Computed values

MACE-MPA-0 (machine-learned potential) run on NbSnSSe3 (space group Cm) (remark: doubtful: it includes the strain energy of another functional's geometry) finished: E_form = -0.55 eV per atom
hybrid DFT (HSE06) run on orthorhombic Cs₄Ca₄AsPSb₂ (space group Aem2), at 3 GPa finished: calculated minimum direct energy gap = 2.474 eV
HSE06+D3 run on trigonal InGa₇Se₅S₃ (space group P3m1), -4.5% biaxial strain in the (0001) plane, other dimensions held finished: avg. NN distance r_NN = 2.387 Å, minimum first-shell distance around Ga = 2.320 Å, longest Ga–X distance (X = first-shell neighbor) = 2.605 Å
DFT (r2SCAN) run on monoclinic Ag₂AsPO₆ (space group C2/m) finished: E_form = -1.35 eV per atom